First-principles data

Fe₈P (space group R3̄) by DFT (r2SCAN) -> total magnetic moment per atom 2.30 μ_B/atom
strontium nitride bromide (space group R3̄m) by r2SCAN+rVV10 -> total magnetic moment per atom 0.00 μ_B/atom
Cs₂CeI₆ (space group Fm3̄m) by DFT (PBE) -> total magnetic moment per atom 0.00 μ_B/atom
(HClO)(Cl₂) (space group P2₁) by r2SCAN+D4 -> total magnetic moment per atom 0.00 μ_B/atom
Li₄Pd₂SnSi (space group P4̄m2) by DFT (r2SCAN) -> total magnetic moment per atom 0.00 μ_B/atom
CrVBr₄ (space group C2/c) by r2SCAN+U -> total magnetic moment per atom 0.00 μ_B/atom
Heusler Fe₂TiSn (space group Fm3̄m) by DFT (PBE) -> total magnetic moment per atom 0.00 μ_B/atom
tin monosulfide (space group P6̄m2) by DFT (PBE) -> total magnetic moment per atom 0.00 μ_B/atom